r2SCAN ΔSCF on r2SCAN+rVV10 geometries predicts that a C atom (in C5H7O; bonded to 2 C, and to Si of the surface) of reacted acetylacetone (enol) (split into C5H7O (on Si) and OH (on Si)) on adsorbate-free Si(100) with buckled Si-Si dimers in a p(2×2) arrangement (coverage 0.85 per nm²) (remark: other products may be lower; less sure, as electrons probably drifted into a level that the hole pulls down) has a core-level C 1s binding energy (from the vacuum level of the adsorbate-free surface, calibrated to one measured line) of 289.13 eV.
B2GP-PLYP-D3(BJ)//ωB97X-D3(BJ) predicts that C2H⁺ formation from gas-phase C2HF (e⁻ + C2HF → C2H⁺ + F + 2e⁻) (parent molecule: fluoroacetylene) (remark: this method's mean absolute error is over its lab check's limit) has a thermochemical threshold energy at 0 K of 17.11 eV.
r²SCAN predicts that Ir self-diffusion along the coincidence interface of Ir(111) with N-terminated WC-type TaN(0001) (matched at 16:13 surface cells, rotated by 13.9°, TaN strained by 2.7% and 2.7%) (remark: this method missed its lab check; an idealized interface) has a migration barrier of the Ir vacancy (along [-101]) of 1.77 eV, a migration barrier of the Ir vacancy (along [1-21]) of 1.77 eV, a migration barrier of the Ir self-interstitial (along [-101]) of 1.94 eV and a migration barrier of the Ir self-interstitial (along [1-21]) of 1.94 eV.
HSE06 on r2SCAN geometries predicts that an H atom (of a hydroxyl; nearest O at 1.004 and 1.67 Å; its O has Ga at 1.84 Å (which has 4 O), In at 2.12 Å (5 O)) at interstitial H (charge +1; as a hydroxyl; nearest metals Ga at 2.4 Å, In at 2.6 Å, Zn at 2.7 Å, Zn at 2.7 Å and Ga at 2.9 Å) in amorphous phase of InGaZnO4 (3 K/ps quench) (remark: such values missed their lab check, which had only other elements; a learned potential made the glass) has a quadrupole coupling C_Q of ²H of 0.185 MHz and a field-gradient asymmetry η of 0.11.
scalar-relativistic MP2 gives the tellurium–xenon neutral-atom pair in isolation (lowest electronic state found, spin-unrestricted) (remark: unlike r2SCAN's) a net number of unpaired spins (0.9 Å apart) of 2.
r²SCAN predicts that an O atom (bonded to 2 In and 1 Zn; 2.74 Å from the defect) at interstitial H (charge +1; as a hydroxyl; nearest metals Zn at 2.5 Å, Zn at 2.6 Å, Zn at 2.6 Å, Zn at 2.7 Å and Zn at 2.7 Å) in amorphous ternary oxide containing indium and zinc in a mole ratio of 1 to 1 (remark: not checked against measurements; a learned potential made the glass; the structure isn't a minimum in HSE06; includes a lasting rearrangement of the glass; without the cell's charged background, about 0.2 eV higher per unit of positive charge; with the core hole its sign may differ) has an initial-state O 1s binding-energy shift (relative to its element's mean in the defect-free film) of -0.57 eV and an initial-state O 1s binding-energy shift (relative to the same atom without the defect) of 0.13 eV.
r²SCAN gives the point defect N_O in monoclinic gallium(III) oxide (on the O site with 3 Ga neighbours at a mean 1.87 Å, net spin 1 μB at charge 0 and 0 μB at charge -1, in a metastable form at charge -1) (remark: the host also self-traps holes; from an extrapolated curve; such barriers missed their lab check, and real ones can be far lower) a classical capture barrier from the configuration-coordinate curves (hole capture at charge -1) of 0.39 eV.
GGA-PBEsol predicts that the band of the torsion of OH bonded to Mo (one mode per cell) at the reacting site after the step O-MoCl4* + H2O → O-MoCl3(OH)* + HCl (earlier: MoCl5 binds at O-H and loses Cl as HCl) on α-cristobalite SiO2(101) with a single-silanol density of 4.9 nm⁻² (1.6 nm² cell) (remark: not checked against measurements; the product may have lower forms; less sure, as it couples to atoms that were held) has an infrared intensity (per cell, field normal to the surface) of 54 km/mol.